First-principles data

formula  system  theory  remark  thermodynamic energy threshold E_thr at 0 K [eV]
gas-phase ion-pair formation e⁻ + SnCl2(NEtMe) → SnCl(NEtMe)⁺ + Cl⁻ + e⁻  -  PBE0-D3(BJ)//ωB97X-D3(BJ)  not checked against measurements  6.44
gas-phase dissociative ionization e⁻ + CoCl2(NCMe) → CoCl(NCMe) + Cl⁺ + 2 e⁻  NCMe: acetonitrile  r2SCAN-D4//ωB97X-D3(BJ)  not checked against measurements  16.46
gas-phase dissociative ionization e⁻ + Si(OMe)3(O2CH) → Si(OMe)3⁺ + O2CH + 2 e⁻  -  B2GP-PLYP-D3(BJ)//ωB97X-D3(BJ)  not checked against measurements  11.61
appearance of I⁺ from gaseous ScI2 under electron impact (co-products: ScI + 2 e⁻)  -  CCSD(T)//ωB97X-D3(BJ)  not checked against measurements; includes a large, rough spin-orbit shift; a ground state's spin is unsure  13.90
dissociation of an isolated BF2I molecule into BF2 and I⁻ upon capture of a free electron  -  B2GP-PLYP-D3(BJ)//ωB97X-D3(BJ)  not checked against measurements  0.54
appearance of Cl⁺ from gaseous YCl3(OH2) under electron impact (co-products: YCl2(OH2) + 2 e⁻)  -  CCSD(T)//ωB97X-D3(BJ)  not checked against measurements  18.50
the gas-phase ion-pair formation e⁻ + InOBr → InBr⁺ + O⁻ + e⁻  -  CCSD(T)//ωB97X-D3(BJ)  not checked against measurements  10.16
the gas-phase ion-pair formation e⁻ + AlH2(OSiMe3) → AlH(OSiMe3)⁺ (rearranged) + H⁻ + e⁻  -  PBE0-D3(BJ)//ωB97X-D3(BJ)  not checked against measurements  9.23
appearance of Br⁺ from gaseous SiF3Br under electron impact (co-products: SiF3 + 2 e⁻)  -  B2GP-PLYP-D3(BJ)//ωB97X-D3(BJ)  not checked against measurements  15.84
the gas-phase dissociative electron attachment e⁻ + WCl5(NCO) → WCl4(NCO)⁻ + Cl  -  ωB97M-V//ωB97X-D3(BJ)  not checked against measurements; far from the other functionals  -1.59
gas-phase ion-pair dissociation e⁻ + ZrF(OH)2 → Zr(OH)2⁺ + F⁻ + e⁻  -  B2GP-PLYP-D3(BJ)//ωB97X-D3(BJ)  not checked against measurements  9.74
GaCl⁻ + H2O⁺ ion-pair channel of gas-phase GaCl(OH2) under electron impact  -  PBE0-D3(BJ)//ωB97X-D3(BJ)  not checked against measurements  12.44
gas-phase ion-pair formation e⁻ + CoCp2 → CoCp⁺ + Cp⁻ + e⁻  -  ωB97M-V//ωB97X-D3(BJ)  not checked against measurements; a ground state's spin is unsure  8.47
the gas-phase dissociative ionization e⁻ + W(CO)2(NO) → W(CO)(NO)⁺ + CO + 2 e⁻  -  r2SCAN-D4//ωB97X-D3(BJ)  not checked against measurements; a ground state's spin is unsure  9.80
dissociative (e,2e) reaction of gas-phase LaS yielding La⁺ and atomic S  -  PBE0-D3(BJ)//ωB97X-D3(BJ)  not checked against measurements; an atom's spin-orbit lowering may be too small  11.27
dissociation of an isolated GeHI2 molecule into GeHI and I⁻ upon capture of a free electron  -  CCSD(T)//ωB97X-D3(BJ)  not checked against measurements  -1.59